Simulation summary

C8H5FN4 (space group P-1) (at 3 GPa) was studied in HSE06+D3(BJ), where its theoretical direct band gap equals 3.818 eV.
Within rev-vdW-DF2, rutile magnesium fluoride is found to have a theoretical direct band gap of 7.105 eV. As measured, it has an optical gap of 11.8 eV (single crystal).
Within SOGGA11-X, RbUO3Cl (space group P21/m) (+3% uniaxial strain along [100]) is found to have a theoretical direct band gap of 6.244 eV.
Within HSE06 hybrid DFT, Sr2ScBiO6 (space group Fm-3m, cubic) is found to have a theoretical direct band gap of 4.000 eV.